Simulation summary

| Crystal | Space group | Functional | Volume [Å3/atom] |
|---|---|---|---|
| cesium lead lutetium fluoride (CsPbLuF₆) | P3m1, trigonal | r2SCAN | 17.4 |
| AsCrO₄ | Cmcm, orthorhombic | r²SCAN+U | 11.1 |
| barium niobium oxide (Ba₄Nb₂O₉) | P3̄m1, trigonal | r2SCAN | 16.9 |
| rubidium silver molybdenum iodide (Rb₂AgMoI₆) | Fm3̄m, cubic | HSE06 | 39.3 |
| SiNBr | Pca21 | r2SCAN | 19.4 |
| Ta2BO2 | P-3m1 | r²SCAN+rVV10 | 11.9 |
| LiNbCl3 | R3c | r2SCAN | 20.9 |
| Ba2YTaO6 | Fm-3m | r2SCAN | 15.1 |